gas-phase ion-pair formation e⁻ + Si(OtBu) → Si⁻ + OtBu⁺ (rearranged) + e⁻; PBE0-D3(BJ)//ωB97X-D3(BJ) (remark: not checked against measurements); thermodynamic energy threshold E_thr at 0 K: 8.94 eV
electron-attachment-induced dissociation of gaseous RuH into Ru⁻ and a neutral hydrogen atom; PBE0-D3(BJ)//ωB97X-D3(BJ) (remark: not checked against measurements; an atom's spin-orbit lowering may be too small); thermodynamic energy threshold E_thr at 0 K: 1.78 eV
gas-phase dissociative electron attachment e⁻ + HfCp2Br → HfCpBr⁻ + Cp; r2SCAN-D4//ωB97X-D3(BJ) (remark: not checked against measurements); thermodynamic energy threshold E_thr at 0 K: 3.79 eV
SH⁺ + SiF + 2e⁻ fragmentation channel of gas-phase SiF(SH) under electron impact; PBE0-D3(BJ)//ωB97X-D3(BJ) (remark: not checked against measurements); thermodynamic energy threshold E_thr at 0 K: 14.08 eV
reaction MoCl₂(CO)₃(g) + e⁻ → MoCl₂(CO)₂⁺(g) + CO(g) + 2e⁻; PBE0-D3(BJ)//ωB97X-D3(BJ) (remark: not checked against measurements; a ground state's spin is unsure); thermodynamic energy threshold E_thr at 0 K: 9.47 eV
the gas-phase ion-pair formation e⁻ + Ge(SiMe3)Cl3 → Ge(SiMe3)Cl2⁺ + Cl⁻ + e⁻; PBE0-D3(BJ)//ωB97X-D3(BJ) (remark: not checked against measurements); thermodynamic energy threshold E_thr at 0 K: 7.29 eV
the gas-phase dissociative electron attachment e⁻ + SiH2(thf) → SiH(thf)⁻ (as loosely held pieces) + H, thf: tetrahydrofuran; ωB97M-V//ωB97X-D3(BJ) (remark: not checked against measurements); thermodynamic energy threshold E_thr at 0 K: 2.81 eV
the gas-phase dissociative electron attachment e⁻ + In(OiPr)3 → In(OiPr)2⁻ + OiPr; PBE0-D3(BJ)//ωB97X-D3(BJ) (remark: not checked against measurements); thermodynamic energy threshold E_thr at 0 K: 0.39 eV
gas-phase dissociative ionization e⁻ + Ru(C4H6) → Ru⁺ + 1,3-C4H6 + 2 e⁻, ligand: butadiene; PBE0-D3(BJ)//ωB97X-D3(BJ) (remark: not checked against measurements; an atom's spin-orbit lowering may be too small); thermodynamic energy threshold E_thr at 0 K: 9.57 eV
gas-phase dissociative ionization e⁻ + AlHMe → AlH + CH3⁺ + 2 e⁻; CCSD(T)//ωB97X-D3(BJ) (remark: not checked against measurements); thermodynamic energy threshold E_thr at 0 K: 11.72 eV
dissociative electron attachment to gas-phase SnCl₃I yielding SnCl₃⁻ + I; ωB97M-V//ωB97X-D3(BJ) (remark: not checked against measurements); thermodynamic energy threshold E_thr at 0 K: -1.75 eV
the gas-phase ion-pair formation e⁻ + PH2(SiH3) → PH(SiH3)⁺ (rearranged) + H⁻ + e⁻; B2GP-PLYP-D3(BJ)//ωB97X-D3(BJ) (remark: not checked against measurements); thermodynamic energy threshold E_thr at 0 K: 10.52 eV
gas-phase reaction e + RuH₂F → RuHF + H⁺ + 2e; PBE0-D3(BJ)//ωB97X-D3(BJ) (remark: not checked against measurements; a species has a lower, rearranged form; a ground state's spin is unsure); thermodynamic energy threshold E_thr at 0 K: 15.90 eV
the gas-phase ion-pair formation e⁻ + CrBr4 → CrBr3⁺ + Br⁻ + e⁻; r2SCAN-D4//ωB97X-D3(BJ) (remark: not checked against measurements; the double hybrid and the other functionals disagree; a ground state's spin is unsure); thermodynamic energy threshold E_thr at 0 K: 8.36 eV
gas-phase dissociative electron attachment e⁻ + 1,3-C4H6 → C2H3⁻ + C2H3, parent molecule: 1,3-butadiene; PBE0-D3(BJ)//ωB97X-D3(BJ) (remark: not checked against measurements); thermodynamic energy threshold E_thr at 0 K: 4.35 eV
gas-phase dissociative ionization e⁻ + SnCl(OEt) → SnCl + OEt⁺ (rearranged) + 2 e⁻; r2SCAN-D4//ωB97X-D3(BJ) (remark: not checked against measurements); thermodynamic energy threshold E_thr at 0 K: 9.73 eV
OH⁺ + As(OH) + 2e⁻ fragmentation channel of gas-phase As(OH)₂ under electron impact; ωB97M-V//ωB97X-D3(BJ) (remark: not checked against measurements); thermodynamic energy threshold E_thr at 0 K: 16.52 eV
the gas-phase dissociative ionization e⁻ + Ru(allyl)Br(CO)2 → Ru(allyl)Br(CO) + CO⁺ + 2 e⁻; PBE0-D3(BJ)//ωB97X-D3(BJ) (remark: not checked against measurements); thermodynamic energy threshold E_thr at 0 K: 15.29 eV
gas-phase dissociative electron attachment e⁻ + GeCl2(OEt) → GeCl2 + OEt⁻; B2GP-PLYP-D3(BJ)//ωB97X-D3(BJ) (remark: not checked against measurements); thermodynamic energy threshold E_thr at 0 K: 0.16 eV
gas-phase dissociative electron attachment e⁻ + SiCl(NHMe) → Si(NHMe)⁻ + Cl; PBE0-D3(BJ)//ωB97X-D3(BJ) (remark: not checked against measurements; a ground state's spin is unsure); thermodynamic energy threshold E_thr at 0 K: 4.32 eV
dissociation of an isolated SbBr₃ molecule into SbBr₂ and Br⁻ upon capture of a free electron; B2GP-PLYP-D3(BJ)//ωB97X-D3(BJ) (remark: not checked against measurements); thermodynamic energy threshold E_thr at 0 K: -0.49 eV
Br⁻ + MoClBr₂⁺ ion-pair channel of gas-phase MoClBr₃ under electron impact; ωB97M-V//ωB97X-D3(BJ) (remark: not checked against measurements); thermodynamic energy threshold E_thr at 0 K: 8.32 eV
gas-phase dissociative electron attachment e⁻ + Rh(CNMe) → Rh + CNMe⁻ (as loosely held pieces), CNMe: methyl isocyanide; CCSD(T)//ωB97X-D3(BJ) (remark: not checked against measurements; some of this molecule's thresholds have a large triples correction; a ground state's spin is unsure; an atom's spin-orbit lowering may be too small); thermodynamic energy threshold E_thr at 0 K: 2.31 eV
gas-phase dissociative electron attachment e⁻ + BMeBr2 → BMeBr⁻ + Br; PBE0-D3(BJ)//ωB97X-D3(BJ) (remark: not checked against measurements); thermodynamic energy threshold E_thr at 0 K: 3.73 eV
gas-phase dissociative electron attachment e⁻ + CrMe → Cr⁻ + CH3; PBE0-D3(BJ)//ωB97X-D3(BJ) (remark: not checked against measurements); thermodynamic energy threshold E_thr at 0 K: 1.55 eV
the gas-phase dissociative ionization e⁻ + ZrOCl → ZrCl⁺ + O + 2 e⁻; r2SCAN-D4//ωB97X-D3(BJ) (remark: not checked against measurements); thermodynamic energy threshold E_thr at 0 K: 14.49 eV
the gas-phase dissociative electron attachment e⁻ + Ta(NtBu)(NEt2)2 → Ta(NEt2)2⁻ + NtBu; ωB97M-V//ωB97X-D3(BJ) (remark: not checked against measurements; a ground state's spin is unsure); thermodynamic energy threshold E_thr at 0 K: 5.77 eV
gas-phase ion-pair formation e⁻ + EtCOMe → CH3C(O)CH2⁺ (rearranged) + CH3⁻ + e⁻, parent molecule: 2-butanone; r2SCAN-D4//ωB97X-D3(BJ) (remark: not checked against measurements); thermodynamic energy threshold E_thr at 0 K: 10.29 eV
gas-phase reaction e + RuHCl → RuH + Cl⁺ + 2e; CCSD(T)//ωB97X-D3(BJ) (remark: not checked against measurements; a ground state's spin is unsure); thermodynamic energy threshold E_thr at 0 K: 16.44 eV
SH⁺ + AlCl₂ + 2e⁻ fragmentation channel of gas-phase AlCl₂(SH) under electron impact; PBE0-D3(BJ)//ωB97X-D3(BJ) (remark: not checked against measurements); thermodynamic energy threshold E_thr at 0 K: 14.23 eV
gas-phase dissociative ionization e⁻ + MoCpCl(CO)3 → MoCpCl(CO)2 + CO⁺ + 2 e⁻; r2SCAN-D4//ωB97X-D3(BJ) (remark: not checked against measurements; a ground state's spin is unsure); thermodynamic energy threshold E_thr at 0 K: 15.22 eV
gas-phase dissociative ionization e⁻ + Ga(SiMe3)Cl2 → GaCl2 + SiMe3⁺ + 2 e⁻; r2SCAN-D4//ωB97X-D3(BJ) (remark: not checked against measurements); thermodynamic energy threshold E_thr at 0 K: 9.26 eV